Simulation summary

When Pt2RhS4 (space group Imma) is calculated with DFT-r2SCAN, the unscreened plasma energy of free electrons is 2.63 eV, the least unscreened plasma energy over polarisations is 2.54 eV, the lowest plasmon is 22.05 eV, the sunlight absorbed by an opaque piece is 52 %, the daylight through a 10 nm film is 23 % and the width of hyperbolic range is 0.00 eV.